First-principles data

With DFT-PBEsol, we obtain for AlIn3ScN5 (space group Imm2, orthorhombic) (+2% (001) biaxial strain) a volume of 14.2 Å³ per atom.